Calculated properties

According to r²SCAN+rVV10, the iridium (111) face carrying 25% of a monolayer of C (remark: the added element's arrangement is assumed) has a d-band centre of top-layer Ir relative to the Fermi level of -2.41 eV.